First-principles data

At the r²SCAN level, cleavage on the (210) plane of SrO in Fm-3m (with a stepped cut in a cell of 5.16 × 11.54 Å) (remark: not checked against measurements; may depend on the slab's thickness) shows a work of cleavage into two relaxed surfaces with the energetically most favourable structure found at the r2SCAN level of 1.767 J/m2. According to rev-vdW-DF2, an ordered monolayer of the alcohol C18H38O (R-OH → RO* + H*, R = octadecyl, H* on a surface anion) on adsorbate-free rutile-type TiO2(110) (areal density 5.23 nm⁻², 2-molecule supercell) (remark: this kind of calculation missed its lab check; sensitive to the slab's thickness; such tilts were far too large; not every molecule is bonded to the surface; protons moved, so the layer isn't quite the equation's product) has a mean tilt angle θ of the tails relative to the surface normal of 17 deg. At the r2SCAN+rVV10 level, a top Ca atom (originally bonded to 7 F) carrying 2 I (the surface has 2 F fewer) on CaF2(111) (1.52 nm² cell) (remark: a state may be metastable) shows a Bader charge q of the calcium atom of 1.64 e, a total Bader charge of the ligands of -1.53 e, an outward relaxation of the Ca atom of 0.05 angstrom, a shortest surface bond of the Ca atom of 2.26 angstrom and a number of remaining Ca–surface bonds of 5. According to DD-r2SCAN, F substituting for O paired with Hf substituting for Si in alpha-quartz O2Si (overall spin moment 1 μB when the defect charge is 0, 0 μB when it is -1, metastable arrangement when it is -1) (remark: it has rearranged away from the named sites; one charge is never the lowest (negative U); one vibration describes it poorly; such values missed their lab check) has a mean number of phonons emitted (Huang–Rhys factor) on relaxing in charge state 0 from the charge -1 geometry of 68, an effective phonon energy at charge 0, 0/-1 configuration coordinate of 25 meV, a mean number of phonons emitted (Huang–Rhys factor) on relaxing in charge state -1 from the charge 0 geometry of 73, an effective phonon energy at charge -1, 0/-1 configuration coordinate of 26 meV, a full width at half maximum of the emission band at 0 K for electron capture at charge 0 of 0.67 eV and an emission bandwidth at 0 K for hole capture by a center of charge -1 of 0.63 eV. According to rev-vdW-DF2, CH3CCH adsorbed on the ZrAl3(110) surface, D0₂₃ structure, Al-terminated has a minimum adsorbate–surface C–Al distance of 2.06 angstrom, a minimum adsorbate–surface C–Zr distance of 2.44 angstrom, a length of the C–H bond in the adsorbed state of 1.10 angstrom and a longest carbon-carbon bond length in the adsorbate of 1.52 angstrom. At the r2SCAN ΔSCF on HSE06 geometries level, a Si atom (bonded to 2 O at 1.67 Å, 1 B at 1.95 Å and 1 Si at 2.39 Å; bonded to the added B; 0.4 Å into the amorphous SiO2 from the interface) at a Si dangling bond (backed by three Si, a centre of the Pb family) with B in place of the Si (charge -1; spin moment 1 μB; 1.1 Å into the Si from the interface) in a stack of model 3 of the SiO2/Si(001) interface (remark: atoms' shifts narrowly missed their lab check; one small model of the interface; the mean of any spin-split line; the frozen core made Si's shifts 12% too large in test molecules) shows a Si 2p BE shift vs. the same atom without the defect of -0.78 eV. According to HSE06 on r2SCAN geometries, an O atom (bonded to 2 In and 1 Ga at 1.86 to 2.24 Å) in amorphous InGaO_x (In/Ga = 3/1) (pristine, quenched model 5) (remark: such values missed their lab check; a learned potential made the glass; the sign means little, as η is near 1) has a ¹⁷O quadrupolar coupling constant C_Q of 4.60 MHz. According to HSE06, K substituting for Si in CN4Si2 in Aea2 has a ZPL of the conduction-band-to-defect transition (initial charge state -2) of 3.05 eV, a lattice relaxation energy for electron capture by the -2 charge state of 1.09 eV, a mean energy of the phonons coupled to electron capture by a center of charge -2 of 101 meV, a Huang–Rhys factor S (lower bound, electron capture, q = -2) of 10.7, a classical nonradiative multiphonon (NMP) barrier for electron capture in charge state -2 of 0.88 eV and an emission peak energy for radiative electron capture in charge state -2 of 1.96 eV.